First-principles data

GFN1-xTB (tight binding) run on MoS₂Se₆W₃ (Pm), under uniaxial strain of +3% in the [010] direction finished: E(ε) − E(0) = 8.043 meV per atom, uniaxial stress (+ tensile, − compressive) = 4.482 GPa
EAM (force field) run on intermetallic Ag₂Cu₃Al₅ (C2/m), +2.25% shear deformation between [001] and [010] (remark: doubtful: it relaxed to a cell whose proportions differ from the given one's by over 8%) finished: E(ε) − E(0) = 0.523 meV per atom, shear stress = 0.437 GPa
CHGNet 0.3.0 (machine-learned potential) run on delafossite PdCoO2 (R-3m), -4.5% uniaxial strain along [1-100], other dimensions held finished: E(ε) − E(0) = 16.03 meV per atom, uniaxial stress (+ tensile, − compressive) = -10.99 GPa
PET-MAD-S 1.6 (machine-learned potential) run on C15 Laves phase TaV₂, under uniaxial strain of -0.75% in the [001] direction finished: E(ε) − E(0) = 0.671 meV per atom, uniaxial stress (+ tensile, − compressive) = -1.843 GPa